{"formula": "tetragonal V2MnRh9", "sg": "P4/mmm", "xc": "r²SCAN with spin–orbit coupling", "magnetic anisotropy constant [MJ/m³]": -0.13, "magnetic anisotropy energy [meV per magnetic atom]": -0.14}
{"formula": "tetragonal Ni4Rh", "sg": "I4/mmm", "xc": "r²SCAN with spin–orbit coupling", "magnetic anisotropy constant [MJ/m³]": 1.81, "magnetic anisotropy energy [meV per magnetic atom]": 0.13, "magnetic anisotropy field [T]": 5.5, "magnetic hardness parameter": 1.82, "bound on the energy product [kJ/m³]": 137}
{"formula": "hexagonal MoCrGaC", "sg": "P-6m2", "xc": "r²SCAN with spin–orbit coupling", "magnetic anisotropy constant [MJ/m³]": -0.38, "magnetic anisotropy energy [meV per magnetic atom]": -0.12}
{"formula": "orthorhombic VCr2", "sg": "Cmcm", "xc": "r²SCAN with spin–orbit coupling", "magnetic anisotropy constant [MJ/m³]": 0.020, "magnetic anisotropy energy [meV per magnetic atom]": 0.0016}